{"compound": "Ge3Nd2Rh", "space_group": "Pmm2", "method": "r2SCAN+rVV10", "mean atomic volume [Å³/atom]": 21.7}
{"compound": "Mg2NbN3", "space_group": "C2/c", "method": "r2SCAN+rVV10", "mean atomic volume [Å³/atom]": 12.2}
{"compound": "InNi7Si16", "space_group": "Fm-3m", "method": "r2SCAN", "mean atomic volume [Å³/atom]": 14.1}
{"compound": "calcium hexaborate", "space_group": "P21/c", "method": "r2SCAN", "mean atomic volume [Å³/atom]": 10.2}